With transition-state theory on rev-vdW-DF2//r2SCAN+rVV10 (no better than guessing on published processes), we obtain for the initial uptake of MoCl5 with no inhibitor on bare Cu(111) versus amorphous SiO2 with 4.1 OH per nm² (precursor at 10 Pa) (remark: this method missed its lab check on sticking probabilities; first steps on ideal surfaces, not a film's selectivity; one patch of a glass that a learned potential made; the slab has a lower form; this approach missed its lab check on selectivity; uptake on Cu(111) may be too high; uptake on SiO2 may be too low) a base-10 logarithm of the uptake rate on Cu(111) relative to SiO<sub>2</sub> at 250 °C of 2.0, a base-10 logarithm of the uptake rate on Cu(111) relative to SiO<sub>2</sub> at 400 °C of 2.5 and a base-10 logarithm of the uptake rate on Cu(111) relative to SiO<sub>2</sub> at 550 °C of 1.9.